HSE06 predicts that O vacancy close to the Ge(001)/Al$_{2}$O$_{3}$ interface (Al$_{2}$O$_{3}$/Ge(001) interface 1 (upper Ge face), 0.4 Å into the a-Al$_{2}$O$_{3}$, site coordinated by 1 Al and 2 Ge) (remark: one site in one model; one charge is only metastable; includes a wider rearrangement of the stack; the carrier is trapped on other atoms nearby; its rebonding leaves an atom further out short of a bond; not converged with the cell's size; this method missed its lab check) has a (0/-1) charge transition level above the Ge VBM of 1.17 eV, a trap level depth E$_{c}$ − E$_{t}$ for the 0/-1 transition, relative to E$_{c}$ of germanium of -0.51 eV, a (0/-1) charge transition level above the VBM of amorphous Al$_{2}$O$_{3}$ of 3.45 eV, a (0/-1) charge transition level below the CBM of amorphous Al$_{2}$O$_{3}$ of 1.99 eV, a (0/-2) charge transition level above the Ge VBM of 0.88 eV and a trap level depth E$_{c}$ − E$_{t}$ for the 0/-2 transition, relative to E$_{c}$ of germanium of -0.22 eV.
TASK predicts that a regular Ge-Ge bond with added F near the interface of GeO2 on Ge(001) (1.1 Å into the Ge from interface 1) (remark: one site in one model; the same calculation in HSE06 missed its lab check) has a (+1/-1) charge transition level above the Ge VBM of 0.08 eV.